Simulation summary

[r2SCAN+rVV10] Nb2Mo2S5Se3, 2D sheet, biaxially strained in plane by +1%: E_vac − E_F = 5.99 eV
[DFT (LDA)] Hf4S4Te3Se, sheet, on the lattice of Ti4S4Te3Se: E_vac − E_F = 4.77 eV
[HSE03] WSnSe4, 2D sheet (remark: doubtful: this k-mesh is coarse for a metal): E_vac − E_F = 5.32 eV
[DFT-PBEsol] Ga, 2D sheet (remark: doubtful): E_vac − E_F = 4.08 eV
[DFT-r2SCAN] ZrCl, 2D sheet, biaxially strained in plane by +0.8% (remark: doubtful): E_vac − E_F = 3.70 eV
[DFT-HSE06] AlVTe4, 2D sheet (remark: doubtful: this k-mesh is coarse for a metal): E_vac − E_F = 5.31 eV
[PBE+SOC] TiSSe, sheet: E_vac − E_F = 5.46 eV
[rSCAN] FeBr2, 2D sheet: E_vac − E_F = 5.10 eV
[HSE03] InSc3SeTe5, sheet (remark: doubtful: this k-mesh is coarse for a metal): E_vac − E_F = 4.77 eV
[DFT-PBE] VSnSe4, 2D sheet: E_vac − E_F = 5.57 eV
[optB86b-vdW] CuSnO2, sheet, +0.8% uniaxial strain in its plane, at right angles to a shortest lattice vector (remark: doubtful): E_vac − E_F = 5.47 eV
[DFT-PBE] Zr2Pt2Te3Se5, sheet (remark: doubtful): E_vac − E_F = 4.66 eV
[WC] CdNiTiTe4, 2D sheet, biaxially strained in plane by +1% (remark: doubtful): E_vac − E_F = 4.67 eV
[DFT-PBE] ReSeTe, 2D sheet: E_vac − E_F = 3.67 eV
[DFT-PBEsol] Ti2Te3S, sheet (remark: doubtful): E_vac − E_F = 5.04 eV
[DFT-PBEsol] SnSeTe, 2D sheet: E_vac − E_F = 5.29 eV
[DFT (LDA)] ZrSnSe3Te, 2D sheet (remark: doubtful): E_vac − E_F = 5.62 eV
[DFT-r2SCAN] TiZrNTe2, 2D sheet (remark: doubtful): E_vac − E_F = 4.52 eV
[DFT-PBE] C, sheet: E_vac − E_F = 4.25 eV
[HSE06+D3(BJ)-ATM] Sb2TaNbS8, 2D sheet, biaxially strained in plane by -0.5%: E_vac − E_F = 5.60 eV
[DFT-PBE] MoSSe, 2D sheet (remark: doubtful): E_vac − E_F = 5.06 eV
[DFT-PBE] ordered W0.5Mo0.5Te2, 2D sheet, biaxially strained in plane by +1.2%: E_vac − E_F = 4.49 eV
[DFT-PBEsol] HfSnSe4, 2D sheet, biaxially strained in plane by -0.5%: E_vac − E_F = 5.73 eV
[DFT-HSE06] VPBr, 2D sheet, biaxially strained in plane by +2% (remark: doubtful: this k-mesh is coarse for a metal): E_vac − E_F = 4.35 eV
[SCAN] ZrSnS2Se2, 2D sheet, biaxially strained in plane by -1.5% (remark: doubtful): E_vac − E_F = 6.16 eV
[DFT-PBE] TaNbMo2Se8, 2D sheet, uniaxial strain of -0.75% in the sheet plane, transverse to the shortest primitive vector: E_vac − E_F = 5.44 eV
[optB88-vdW] TaSe2, 2D sheet: E_vac − E_F = 4.99 eV
[DFT (LDA)] SnSSe, 2D sheet, fixed WSSe cell (remark: doubtful): E_vac − E_F = 5.57 eV
[DFT-PBE] VNbO4, sheet: E_vac − E_F = 7.49 eV
[DFT-PBE] HfSnSe2Te2, 2D sheet (remark: doubtful): E_vac − E_F = 5.43 eV
[DFT-PBEsol] ZrSnSe4, 2D sheet, in-plane uniaxial ε = +4.8%, ⊥ shortest lattice translation, other dimensions kept constant: E_vac − E_F = 5.85 eV
[DFT-PBE] TaSnS3Se, 2D sheet (remark: doubtful): E_vac − E_F = 5.35 eV